Simulation summary

Formula; Symmetry; System; Functional; Result
Al; Fm-3m; step along [010] on the (100) surface, unreconstructed, one layer high, from the vicinal (401) surface with terraces 8.0 Å wide; DFT (PBEsol); "relaxation-induced lowering of the step energy E_step per repeat unit along the edge 46 meV; number of extra broken bonds per step period relative to the terraces (3.41 Å cutoff) 2; repeat distance along the step 4.02 Å; ledge height 2.01 Å"
cubic NiAl; Pm-3m; ledge along [1-11] on the (110)-oriented surface, no reconstruction, monolayer-high, from the (6 5 -1) vicinal surface with 12.9 Å wide terraces; DFT (PBEsol); "relaxation-induced lowering of the step energy E_step per repeat unit along the edge 169 meV; number of extra broken bonds per step period relative to the terraces (2.98 Å cutoff) 4; repeat distance along the step 4.96 Å; ledge height 2.02 Å"
RuAl; Pm-3m; step along [001] on the (110) surface, unreconstructed, one layer high, from the vicinal (320) surface with terraces 10.5 Å wide, second lowest-energy edge termination in PBEsol at midway chemical potentials, whose least coordinated atom is Ru with 8 neighbours, with 0.5 fewer Al atoms per period than the crystal and its terraces would have; DFT (PBEsol); "relaxation-induced lowering of the step energy E_step per repeat unit along the edge 201 meV; number of extra broken bonds per step period relative to the terraces (3.09 Å cutoff) 2; repeat distance along the step 2.98 Å; ledge height 2.11 Å"